We ran r2SCAN+rVV10 on rescaled rev-vdW-DF2 geometries on a single Sn dopant replacing a host atom 1.8 Å under the Ir(100) surface (remark: the same calculation in rev-vdW-DF2 missed its lab check on pure metals; the real surface reconstructs, unlike this one) and found that its substitution energy E_sub (Sn from solid α-Sn, Ir to solid Ir) is 0.54 eV and its segregation energy E_seg with respect to the same type of site at a depth of 3.8 Å (negative if this site is favoured) is 0.01 eV.

We ran RPBE on rescaled rev-vdW-DF2 geometries on Si-doped Ta(110) (one substitutional Si in the topmost layer) (remark: the same calculation in rev-vdW-DF2 missed its lab check on pure metals) and found that its Si_Ta defect formation energy with chemical potentials from solid Si and solid Ta is -1.11 eV and its segregation energy E_seg with respect to the same type of site at a depth of 4.6 Å (negative if this site is favoured) is -0.63 eV.

We ran rev-vdW-DF2 on a single Cu-for-Si substitution in the terminating Ni/Si plane of NiSi(111) (crystal axes b, a, c in order of increasing length) (remark: this method missed its lab check on pure metals) and found that its Cu_Si defect formation energy with chemical potentials from solid Cu and solid Si is 0.88 eV and its segregation energy E_seg with respect to the same type of site at a depth of 4.9 Å (negative if this site is favoured) is -0.35 eV.

We ran BEEF-vdW on rescaled rev-vdW-DF2 geometries on substitutional Mg on one Si site 0.5 Å below the Si-terminated (112) surface of tetragonal MoSi₂ (remark: the same calculation in rev-vdW-DF2 missed its lab check on pure metals) and found that its Mg_Si defect formation energy with chemical potentials from solid Mg and solid Si is -0.02 eV and its segregation energy E_seg with respect to the same type of site at a depth of 4.4 Å (negative if this site is favoured) is -1.50 eV.

When the RuAl(100) slab with one H atom substituted at the Ru site 4.3 Å below its Al-terminated surface (H sits at the side of the vacancy, whose formation is included) is calculated with BEEF-vdW on rescaled rev-vdW-DF2 geometries (remark: the same calculation in rev-vdW-DF2 missed its lab check on pure metals), the substitution energy (H taken from gaseous ½ H2, Ru returned to solid Ru) is 1.72 eV.

We ran r2SCAN+rVV10 on rescaled rev-vdW-DF2 geometries on Mo substituting for one Cu atom at a depth of 3.5 Å in Al-terminated θ-CuAl₂(001) (remark: the same calculation in rev-vdW-DF2 missed its lab check on pure metals) and found that its Mo_Cu defect formation energy with chemical potentials from solid Mo and solid Cu is 1.62 eV.

When S in place of one Cu atom 5.4 Å below the Cu(100) surface is calculated with RPBE on rescaled rev-vdW-DF2 geometries (remark: the same calculation in rev-vdW-DF2 missed its lab check on pure metals), the E_sub (S from H₂S(g) − H₂(g), Cu to Cu(s)) is 1.06 eV.

We ran RPBE on rescaled rev-vdW-DF2 geometries on the NbSi₂(101̄2) slab with one S atom substituted at the Nb site 0.7 Å below its Si-terminated surface (optimized geometry has S off its nominal site) (remark: the same calculation in rev-vdW-DF2 missed its lab check on pure metals) and found that its E_sub (S from H₂S(g) − H₂(g), Nb to Nb(s)) is 1.34 eV and its segregation energy E_seg with respect to the same type of site at a depth of 4.1 Å (negative if this site is favoured) is -3.09 eV.